First-principles data

formula; space group; method; theoretical band gap [eV]; experiment
ordered ZnS0.5Te0.5; P-4m2; GW (G0W0@LDA); 1.68; ZnS0.5Te0.5 (alloy): band gap = 2.36 eV